Simulation summary

optB86b-vdW gives a parallel bilayer of boron phosphide on MoS2 midway between AbA Bc and AbA Ca stacking (sites lettered from the bottom, anions in capitals, strained to a common lattice) (remark: not checked against measurements) a Δφ (electrostatic potential in vacuum, above minus below) of 220.0 mV.
r2SCAN+rVV10 predicts that a slab model of the orthorhombic Pca21 HfO<sub>2</sub> (001) surface (free-standing, 6 cation layers) (polar axis c, with 2 H2O taken up on each face per 26 Å² cell, faces named by its polarization as cut) (remark: not checked against measurements) has an energy of the parent bulk crystal relative to the bulk monoclinic (P21/c) phase of 44.8 meV per cation.
LAK on r2SCAN geometries predicts that an In atom (bonded to 6 O at 2.08 to 2.24 Å) in amorphous indium-gallium oxide (3:1 In:Ga) (defect-free, quenched sample 3) (remark: such values missed their lab check, which had only other elements; a learned potential made the glass) has a ¹¹⁵In nuclear quadrupole coupling constant (C_Q) of -184 MHz.
rev-vdW-DF2//r2SCAN+rVV10 gives the reaction [C4H9S]* + InMe3 → Me* + [C4H9S]InMe2 (InMe3 = trimethylindium) at a full inhibitor layer of butanethiol (bound by BuSH → C4H9S* + ½ H2; 5.9 per nm²) on bare Mo(110) slab (1.54 nm² cell) (remark: not checked against measurements; other bonds change too) a reaction energy to the adsorbed products, relative to the separated reactants of 1.48 eV and a reaction energy between isolated reactants and isolated products of 1.97 eV.
B2GP-PLYP-D3(BJ)//ωB97X-D3(BJ) predicts that gaseous GaH3(NHMe2) (name: (dimethylamine)trihydridogallium) (remark: not checked against measurements; the ion is at best metastable) has an anion vertical detachment energy (anion consists of loosely bound fragments) of 1.11 eV.
r2SCAN+rVV10 gives hexafluoroacetylacetone (enol) adsorbed on bare monoclinic ZrO2(-111) (coverage 0.75 per nm², intact) (remark: at best metastable, as a reacted form is lower in r2SCAN+rVV10) a surface distortion energy of 1.66 eV, an E(adsorbate in adsorbed geometry) − E(relaxed free adsorbate) of 2.43 eV, an interaction energy of the deformed adsorbate and surface of -6.55 eV and an adsorption energy contribution from nonlocal vdW correlation of -0.68 eV.
r2SCAN + transition-state theory with r2SCAN vibrations gives NiSi (Pnma) (0.2 at.% excess Ni) (remark: this method missed its lab check on diffusion in compounds; a lower path may exist) a local Arrhenius slope −k<sub>B</sub> ∂ln D/∂(1/T) at 300 °C for net-transport, non-tracer D of whole formula units along b of 1.39 eV, a log10 D<sub>b</sub> of whole formula units (D<sub>b</sub> in cm²/s, net transport along b, not tracer) at 100 °C of -24.4, a log10 D<sub>b</sub> of whole formula units (D<sub>b</sub> in cm²/s, net transport along b, not tracer) at 300 °C of -17.5, a log10 D<sub>b</sub> of whole formula units (D<sub>b</sub> in cm²/s, net transport along b, not tracer) at 400 °C of -15.8, a pre-exponential factor of the net-transport (non-tracer) diffusion coefficient of whole formula units along the b axis of 5e-06 cm²/s and a ΔV* of the net-transport diffusivity of whole formula units (not tracer), along b of 0.73 atomic volumes.
DFT (PBEsol) predicts that antipolar Pbca-ZrO<sub>2</sub> with 18.8% of the host cations replaced by gadolinium and 4.69% of the oxygen sites left vacant to compensate (stress-free, one quasi-random Zr26Gd6O61 cell) (remark: not checked against measurements; the antipolar phase is strongly distorted; a more distorted form of the stress-free antipolar phase is lower) has a smallest of the three pseudocubic lattice parameters of 5.098 angstrom, a median of the three pseudocubic lattice parameters of 5.157 angstrom and a longest pseudocubic lattice parameter of 5.256 angstrom.